Computed values

| compound | space group | case | theory | remark | result |
|---|---|---|---|---|---|
| tetraarsenic triselenide | R3̄m | under uniaxial strain of +0.75% in the [11̄00] direction | r2SCAN+D3(BJ) | - | E(ε) − E(0) 0.334 meV atom⁻¹; axial stress under uniaxial loading (tensile positive) 0.625 GPa |
| cadmium mercury zinc selenide CdHgZn₂Se₄ | P3m1 | strained +6.75% in shear between [112̄0] and [11̄00] | optB86b-vdW | - | E(ε) − E(0) 5.515 meV atom⁻¹; shear stress component 1.023 GPa |
| ZnSiPSb | Cc | +1.5% biaxial strain parallel to (001) | CHGNet 0.3.0 (machine-learned potential) | - | E(ε) − E(0) 1.342 meV atom⁻¹; average in-plane stress (tensile positive) 0.624 GPa |
| hexagonal La2O3 | P-3m1 | -0.75% uniaxial strain along [1-100] | r²SCAN | - | E(ε) − E(0) 0.264 meV atom⁻¹; axial stress under uniaxial loading (tensile positive) -0.683 GPa |
| Ga₂SiTe | I4̄2d | under uniaxial strain of +2% in the [001] direction | r²SCAN | - | E(ε) − E(0) 2.277 meV atom⁻¹; axial stress under uniaxial loading (tensile positive) 1.434 GPa |
| GaInPSb | Pmm2 | under uniaxial strain of +3% in the [100] direction | r²SCAN | - | E(ε) − E(0) 6.118 meV atom⁻¹; axial stress under uniaxial loading (tensile positive) 2.365 GPa |
| Si4C3Ge | Pmm2 | +2% biaxial strain in the (001) plane, other dimensions held | MS-B86bl | doubtful | E(ε) − E(0) 11.51 meV atom⁻¹ |
| Zn2STe | P3m1 | +1.5% uniaxial strain along [0001] | N12 | - | E(ε) − E(0) 1.499 meV atom⁻¹; axial stress under uniaxial loading (tensile positive) 1.558 GPa |
| wurtzite zinc sulfide | - | +1% biaxial strain parallel to (101̄0) | Stillinger-Weber (force field) | - | E(ε) − E(0) 1.160 meV atom⁻¹; average in-plane stress (tensile positive) 0.915 GPa |
| L12 ZrRh3 | Pm-3m | +2.4% biaxial strain in the (111) plane | PET-MAD-S 1.6 (machine-learned potential) | - | E(ε) − E(0) 22.39 meV atom⁻¹; average in-plane stress (tensile positive) 9.194 GPa |
| Al₂TeSe₄ | I4/m | -3% [110] uniaxial strain, lateral dimensions fixed | LDA | - | E(ε) − E(0) 3.626 meV atom⁻¹; axial stress under uniaxial loading (tensile positive) -1.682 GPa |
| ordered Sc₀.₅Ga₀.₅N | P2/m | +2.4% biaxial strain parallel to (100) | PET-OMAD-S (machine-learned potential) | - | E(ε) − E(0) 14.80 meV atom⁻¹; average in-plane stress (tensile positive) 9.012 GPa |
| brownmillerite barium indate | - | +1% biaxial strain parallel to (001) | MACE-MPA-0 (machine-learned potential) | - | E(ε) − E(0) 1.844 meV atom⁻¹; average in-plane stress (tensile positive) 1.637 GPa |
| Ti₃Ru intermetallic | Immm | -2% biaxial strain parallel to (001) | PET-MAD-S 1.6 (machine-learned potential) | - | E(ε) − E(0) 10.89 meV atom⁻¹; average in-plane stress (tensile positive) -5.510 GPa |
| Al3GaC2O2 | Fmm2 | +1.6% uniaxial strain along [010] | r²SCAN | - | E(ε) − E(0) 2.062 meV atom⁻¹; axial stress under uniaxial loading (tensile positive) 3.582 GPa |
| SnGeSeTe | P2₁/m | under uniaxial strain of -1% in the [010] direction | LDA | - | E(ε) − E(0) 0.505 meV atom⁻¹; axial stress under uniaxial loading (tensile positive) -0.615 GPa |
| cesium rubidium cadmium phosphide CsRbCd₂P₂ | P4mm | +0.8% biaxial strain parallel to (001) | r²SCAN | - | E(ε) − E(0) 0.735 meV atom⁻¹; average in-plane stress (tensile positive) 0.490 GPa |
| Bi4O7 | P-1 | -1.5% biaxial strain in the (100) plane | SevenNet-l3i5 (machine-learned potential) | - | E(ε) − E(0) 3.619 meV atom⁻¹; average in-plane stress (tensile positive) -2.490 GPa |
| CuCdAlS3 | Cm | +2% biaxial strain in the (001) plane | PBEsol | - | E(ε) − E(0) 4.768 meV atom⁻¹; average in-plane stress (tensile positive) 1.892 GPa |
| CdZnSnSe4 | I-4 | +2% biaxial strain in the (001) plane | PBEsol+D3(BJ) | - | E(ε) − E(0) 2.744 meV atom⁻¹; average in-plane stress (tensile positive) 0.853 GPa |
| magnesium orthovanadate | Cmce | -0.5% biaxial strain parallel to (001) | PET-MAD-S 1.6+D3(BJ) (machine-learned potential) | - | E(ε) − E(0) 0.409 meV atom⁻¹; average in-plane stress (tensile positive) -1.193 GPa |
| magnesium orthosilicate | Fd3̄m | -3.6% biaxial strain parallel to (001) | r²SCAN | - | E(ε) − E(0) 32.39 meV atom⁻¹; average in-plane stress (tensile positive) -16.48 GPa |
| barium titanium oxide Ba₃Ti₂O₇ | Fmm2 | under uniaxial strain of -1.5% in the [010] direction | SevenNet-0 (machine-learned potential) | - | E(ε) − E(0) 1.235 meV atom⁻¹; axial stress under uniaxial loading (tensile positive) -1.767 GPa |
| Zn₂La₂AsSbO₂ | P4mm | +2.4% (001) biaxial strain, out-of-plane dimension fixed | PBEsol | - | E(ε) − E(0) 13.02 meV atom⁻¹; average in-plane stress (tensile positive) 4.202 GPa |